ωB97M-V//ωB97X-D3(BJ) run on loss of Br⁻ from gaseous AlHBr2⁻ to give AlHBr (remark: not checked against measurements) finished: 0 K dissociation energy = 2.08 eV
r2SCAN meta-GGA run on In-Ga-Zn oxide (amorphous, 1:3:6 metal atomic ratio), Zn atom (neighbours O at 1.94, 1.97 and 2.04 Å; H at 1.69 Å; nearest metal Zn at 2.92 Å; 1.69 Å from the defect) at interstitial H (charge -1; as H on metal; nearest metals Zn at 1.7 Å, Zn at 1.7 Å, Ga at 2.6 Å, Zn at 2.7 Å and Ga at 3.0 Å) (remark: such values missed their lab check; a learned potential made the glass; usually not the lowest form at this charge) finished: zinc-67 quadrupolar coupling C_Q = -18.1 MHz, ηQ = 0.41
harmonic transition-state theory on r²SCAN+rVV10//rev-vdW-DF2 run on surface reaction MoO(CH2CHCHCH2)_ads → MoO_ads + CH2CHCHCH2_ads over Mo(110) (remark: the same calculation in rev-vdW-DF2 missed its lab check on barriers; close to its periodic image, so may depend on the cell's size) finished: log10 of the forward rate constant in s⁻¹ at 200 °C = 2.3, log10 of the forward rate constant in s⁻¹ at 300 °C = 4.3, log10 of the forward rate constant in s⁻¹ at 400 °C = 5.7
harmonic transition-state theory on rev-vdW-DF2 run on elementary step CH3CH2CH2* + * → CH3CH2CH* + H* on Ru(10-15) (remark: this method missed its lab check on barriers) finished: log10 of the forward rate constant in s⁻¹ at 200 °C = 8.5, log10 of the forward rate constant in s⁻¹ at 300 °C = 9.3, log10 of the forward rate constant in s⁻¹ at 400 °C = 9.9, log10 of the reverse rate constant in s⁻¹ at 300 °C, per site at unit coverages = 6.8
PBE0-D3(BJ) on r²SCAN+rVV10 geometries run on a-SiOC (9 at.% C, H-free, Si42C10O64 supercell), reaction Si-O + H2 → Si-H + H-O of one molecule with one Si-O bond, a single 1.7 Å bond, picked for its low TS energy, between the attacked Si (bound to 3 O, 1 C) and the leaving O (bound to 2 Si, bond angle 125°) (remark: the same calculation in r2SCAN+rVV10 missed its lab check on reaction energies; the glass is a bond-switching model) finished: reaction energy ΔE referenced to the isolated molecule and the bare glass, negative if favorable = -0.61 eV
r²SCAN+rVV10//rev-vdW-DF2 run on elementary step CH2CH2OH* + * → CH2CHOH* + H* on W(110) (remark: not checked against measurements) finished: surface reaction energy ΔE, each adsorbate in its own cell = -0.77 eV
rev-vdW-DF2 run on reaction H2O* + O* → 2 OH* on Si-terminated tetragonal MoSi2(112) (remark: this method missed its lab check; a lower minimum lies just before the saddle; the top lies below the separated reactants or products) finished: Ea relative to separately adsorbed reactants = -0.28 eV
HISS run on Ga dangling bond (backed by three N) with added F near the interface of SiO2 on the polar faces of GaN, 0.7 Å deep in GaN, interface 1, Ga-face (0001) GaN/SiO2 (remark: one site in one model; shallow levels aren't counted; a lower structure may be missing) finished: charge state stable throughout the band gap of GaN = 0.00 e
HSE06 hybrid DFT run on alpha-quartz SiO2 [No. 154], (O_i–H_i) defect complex, net spin moment: 1 μB for charge 0, 0 μB for charge -1, metastable defect configuration for charge -1 (remark: such values missed their lab check) finished: PL band width W(0 K) for electron capture by the 0 state = 0.81 eV, FWHM at 0 K of the luminescence from hole capture by a centre of charge -1 = 0.65 eV
r²SCAN ΔSCF on r²SCAN+rVV10 geometries run on bare Rh(111) surface, Br atom (bonded to 3 Rh of the surface) of adsorbed atomic Br, at a coverage of 1.01/nm² finished: Br 3d5/2 binding energy (referenced to the Fermi level, calibrated to one measured line) = 69.09 eV
r2SCAN meta-GGA run on zinc-blende GeSi [F-43m], Be on Si's site, ordered model, charge -2 finished: direction-independent on-site spring constant k of beryllium = 8.8 eV/Å²
r²SCAN+rVV10 on rescaled rev-vdW-DF2 geometries run on Cu in place of one Al atom 2.1 Å below the Al/Ni-terminated NiAl(110) surface (remark: the same calculation in rev-vdW-DF2 missed its lab check on pure metals) finished: substitution energy of Cu for Al relative to bulk Cu and bulk Al = 1.37 eV, segregation energy relative to the equivalent site 4.2 Å below the surface (negative if this site is favored) = 0.17 eV
r2SCAN meta-GGA run on amorphous InGaZnO4 of low density (4.75 g/cm³), Ga atom (neighbours O at 1.81, 1.84 and 1.84 Å; H at 1.65 Å; nearest metal In at 2.97 Å; 1.65 Å from the defect) at an O vacancy holding one H (charge +1; as H on metal; the missing O was bonded to 1 Ga and 3 Zn; nearest metals Ga at 1.7 Å, Zn at 2.0 Å, Zn at 2.3 Å, Zn at 2.6 Å and Ga at 3.8 Å) (remark: such values missed their lab check; a learned potential made the glass) finished: C_Q(⁷¹Ga) = 15.5 MHz, ηQ = 0.45
CCSD(T)//ωB97X-D3(BJ) run on gaseous Co(CO)(NO), name: carbonyl(nitrosyl)cobalt (remark: not checked against measurements) finished: adiabatic ionization energy (AIE) = 7.46 eV, vertical electron affinity EA_v = 1.07 eV, adiabatic electron affinity (EA_a) = 1.54 eV
PBE0-D3(BJ) on r²SCAN+rVV10 geometries run on FSG dielectric (SiOF) with [F] = 7 at.% (Si36F8O68), reaction Si-O + HCl → Si-Cl + H-O of one molecule with one Si-O bond, one bond selected for low ETS, r = 1.63 Å, CN(attacked Si) = 4 O, CN(leaving O) = 2 Si, θ(Si–O–Si) = 132° (remark: the same calculation in r2SCAN+rVV10 missed its lab check on reaction energies; the glass is a bond-switching model) finished: reaction energy ΔE referenced to the isolated molecule and the bare glass, negative if favorable = 0.76 eV
transition-state theory on optB88-vdW//r²SCAN+rVV10 run on amorphous HfO2 with 6.7 OH per nm², H2 adsorbed on a full inhibitor layer of ethanol (bound by EtOH + OH* → C2H5O* + H2O; 5.9 per nm²), 1.19 nm² cell, gas at 10 Pa (remark: r2SCAN+rVV10 missed its lab check on layers' densities and losses; one patch of a glass that a learned potential made; the reference surface relaxed to a lower form) finished: log10 θ_mol,eq (fractional, non-reactive) at 250 °C = -8.5